Calculated properties

reaction 4 [Al(N(CH3)2)3]2(g) + TaBr5(g) → Al3Ta(s) + 5 Al(N(CH3)2)2Br(g) + 7 HN(CH3)2(g) + 7 CH3NCH2(g) / ωB97M(2) with measured sublimation enthalpies and rev-vdW-DF2's formation energy of the solid (remark: the same calculation in ωB97M-V missed its lab check) / reaction enthalpy at 298 K 16.92 eV
stepped Mo(321) with one top-plane Mo atom replaced by Ir / r²SCAN+rVV10 on rescaled rev-vdW-DF2 geometries (remark: the same calculation in rev-vdW-DF2 missed its lab check on pure metals) / E_sub (Ir replacing Mo, solid Ir and Mo as references) -0.78 eV / impurity segregation energy, E(this site) − E(same site type 4.0 Å deep) -1.01 eV
reaction in water in which HO2⁻ retains its O–O bond while cleaving the Si–O bond of a Si(OH)F2-OSi(OH)3 cluster used to model SiO2, associative pathway, 3 additional explicit waters, etchant concentration 1 mol/L / ωB97M-V/SMD//B3LYP-D4 (remark: this method missed its lab check; the change with temperature is unreliable) / activation free energy at 80 °C (largest rise from the reactants or any earlier minimum, on or off the pathway) 80.8 kJ mol⁻¹ / log10 of the reaction rate per bond in 1/s from the Eyring equation at 80 °C with 1 M etchant 0.9
otherwise clean GaP(110), reaction PH3(g) + Cl* → PH2* + HCl(g) (exchange with a surface group; the molecule's H atom bonds to the surface group's Cl atom, and the rest of the molecule stays on the surface) at a surface Ga atom, H on an adjacent P atom, 1.25 nm² surface cell / rev-vdW-DF2//r²SCAN+rVV10 (remark: not checked against measurements; the barrier may be largely the molecule's release from another site; the saddle may be that of another motion) / transition-state energy above the adsorbed reactants 1.58 eV / barrier height measured from the separated reactants 0.57 eV / reverse barrier from the adsorbed products 0.03 eV / overall barrier height including desorption, max(Ej − Ei) over all states i and later states j 1.93 eV
the reactant complex of the gas-phase abstraction TaF5 + GeH3 → TaF4 + GeH3F, doublet / PW6B95-D3(BJ)//ωB97X-D3(BJ) (remark: not checked against measurements; strong spin-orbit coupling is left out) / 298 K enthalpy referenced to the isolated reactants -22.5 kJ mol⁻¹
the gas-phase dissociative electron attachment e⁻ + AsPhCl2 → AsCl2⁻ + Ph / CCSD(T)//ωB97X-D3(BJ) (remark: not checked against measurements; a ground state's spin is unsure) / thermodynamic energy threshold E_thr at 0 K 1.36 eV
the reaction 3/4 ZrSi2(s) + SiHCl3(g) → 5/2 Si(s) + 3/4 ZrCl4(g) + 1/2 H2(g) / optB88-vdW//rev-vdW-DF2 (remark: this method missed its lab check, putting depositions too far uphill) / ΔEel for the reaction -0.73 eV / Gibbs free energy of reaction at 200 °C and 1 bar partial pressure of each gas -0.90 eV / Gibbs free energy of reaction at 300 °C and 1 bar partial pressure of each gas -0.93 eV / Gibbs free energy of reaction at 400 °C and 1 bar partial pressure of each gas -0.96 eV
gaseous SnH2(thf), name: dihydrido(tetrahydrofuran)tin / binary-encounter-Bethe (BEB) theory on G0W0 levels//ωB97X-D3(BJ) (remark: not checked against measurements) / incident electron energy at maximum ionization cross section 66 eV
single O vacancy in the near-interface region of an amorphous Al2O3/(-201)-oriented β-Ga2O3 structure, site in the amorphous Al2O3 film, 5.0 Å off interface 1, CN = 3 (Al) / DFT-HSE06 (remark: one site in one model; one charge is only metastable; a lower structure may be missing; this method missed its lab check) / trap energy ET − EV for the +2/0 transition, with respect to the a-Al2O3 valence band 3.85 eV / CTL (+2/0) depth below the a-Al2O3 CBM 1.59 eV
F-transfer step from adsorbed Al(CH3)3F to the Ru(0001) surface, Al(CH3)3F* → Al(CH3)3* + F* / r²SCAN+rVV10//rev-vdW-DF2 (remark: the same calculation in rev-vdW-DF2 missed its lab check; a bond is so stretched that an adsorbate may be little more than its pieces; a pose with a barely broken bond is lower; no saddle was found on the path; further bonds break past the saddle; the top lies below the separated reactants or products) / energy barrier of the proposed pathway from the adsorbed reactant 1.22 eV
c-silicon, complex formed by a substitutional Au dopant and a substitutional Sn dopant, spin-polarized, total moment 2 μB at charge state +1 and 1 μB at charge state 0 / DFT-HSE06 (remark: the spin is unsure; such values missed their lab check) / structural relaxation energy of the q = +1 state from the atomic positions of the q = 0 state 0.15 eV / dimensionless Huang–Rhys coupling constant S for the defect relaxing in charge state +1 from its charge 0 geometry 9.5 / effective mode energy in charge state +1, one-dimensional +1/0 configuration coordinate 15 meV / structural relaxation energy of the q = 0 state from the atomic positions of the q = +1 state 0.15 eV / dimensionless Huang–Rhys coupling constant S for the defect relaxing in charge state 0 from its charge +1 geometry 9.7 / effective mode energy in charge state 0, one-dimensional +1/0 configuration coordinate 15 meV
SiCl2SiCl3–Cl bond-breaking step Si2Cl6* → SiCl2SiCl3* + Cl* on Si-terminated t-MoSi2(112) with 8.1 CO nm⁻² preadsorbed, surface cell area 1.24 nm² / RPBE//rev-vdW-DF2 (remark: the layer has a lower arrangement that the search missed; the surface itself rearranges; the layer rearranges into a lower form than its reference; may include a further rebuilding of the surface; only an estimate, as no saddle converged; the clean surface's value is doubtful; it binds differently on the clean surface) / change in apparent activation energy relative to the clean surface, both measured from the gas phase 0.72 eV